Calculated properties

Crystal & Symmetry & Functional & Colour CIELAB (L*) & Colour CIELAB (a*) & Colour CIELAB (b*) & Colour CIELAB (C*) \\
\hline
PrPt3B & P4mm & r²SCAN & 81 & 4 & 3 & 4 \\
Ba$_{2}$Pd$_{5}$As$_{4}$ & Fmmm, no. 69 & r²SCAN & 70 & 2 & 4 & 4 \\
LuIrSn & P$\bar{6}$2m, no. 189 & r²SCAN & 70 & -1 & -9 & 9 \\
Sr4Pt & Cmce & r²SCAN+rVV10 & 83 & -3 & 9 & 9 \\
AgCu$_{2}$SbTe$_{4}$ & I$\bar{4}$2m, no. 121 & r²SCAN+rVV10 & 70 & -2 & 7 & 7 \\
AuBiSb & C2, no. 5 & r²SCAN+rVV10 & 84 & -1 & 3 & 3 \\
CaAg$_{8}$Ga$_{4}$ & I4/mmm, no. 139 & r²SCAN & 89 & -1 & 3 & 3 \\
LaAu$_{2}$Si & Cmcm, no. 63 & r²SCAN & 78 & -1 & -1 & 2 \\